[r²SCAN+rVV10] C13H14MnNO3 (#5): bulk modulus K = 13 GPa
[r²SCAN] Y4N3F (#65): bulk modulus K = 144 GPa
[r²SCAN] Sc4PtGa3 (#25): bulk modulus K = 92 GPa
[r²SCAN] MgNbPd6 (P4/mmm): bulk modulus K = 171 GPa
[r²SCAN] Ca3Y3MgS8 (#166): bulk modulus K = 68 GPa
[r²SCAN+rVV10] beta-LiAlH4: bulk modulus K = 26 GPa
[r²SCAN] Sr2RhZn2 (C2/m): bulk modulus K = 39 GPa
[r²SCAN+rVV10] SrMgSn2Se4 (#10): bulk modulus K = 54 GPa
[r²SCAN] Sr2Ca7 (#162): bulk modulus K = 16 GPa
[r²SCAN+U] NiFe(PO4)2 (#146): bulk modulus K = 104 GPa
[r²SCAN] ScIr5Ga4 (#123): bulk modulus K = 228 GPa
[r²SCAN] V8Ga (#139): bulk modulus K = 153 GPa